DFT results

compound & space group & case & functional & remark & net spin magnetization summed over all Mg sites [electrons] & net spin magnetization summed over all Si sites [electrons] \\
\hline
diamond cubic Si & Fd-3m & interstitial Mg, charge +1, spin 1/2, about Td symmetry & HSE06 hybrid DFT & probably depends on the cell's size; sensitive to the k-mesh & 0.10 & 0.90 \\